First-principles data

B2 NiTi
functional: PW91
remark: doubtful: it includes the strain energy of another functional's geometry
energy of formation: -0.35 eV/atom
experiment: formation enthalpy = -67 kJ/mol (B2)

Cd2SSe in R3m, +1% biaxial strain in the (0001) plane
functional: Stillinger-Weber (force field)
energy relative to the unstrained cell: 2.016 meV/atom
mean in-plane stress, positive in tension: 1.216 GPa

Ru-Ni-Cu compound Ru2NiCu in #8
functional: LDA
density: 11.25 g/cm³
mean distance to the nearest neighbour: 2.489 Å
lattice constant a: 9.154 Å
lattice constant b: 2.641 Å
lattice constant c: 4.392 Å
β of the conventional cell: 115.6 °

Nb6InSi in Pm-3
functional: MACE-MPA-0 (machine-learned potential)
bulk modulus: 144 GPa